Simulation summary

ordered BaMg2Se2.5S0.5 [C2, #5] by DFT (PBEsol) => formation energy -1.53 eV per atom
In2GaAs2P [Cm, #8] by HSE06 hybrid DFT => electron effective mass m* 0.05 m₀